Ca2Ag7Al3 in P2/m; r2SCAN; formation energy per atom: -0.2 eV/atom
PdAu6 in P4/mmm; r2SCAN; mean Pd Bader volume: 15.2 Å3; mean Au Bader volume: 19.0 Å3
Mg2VRh5B2 in P4/mbm; r2SCAN; bulk modulus B: 207 GPa
Mn5Co6Al in Cmmm; r2SCAN; formation energy per atom: -0.2 eV/atom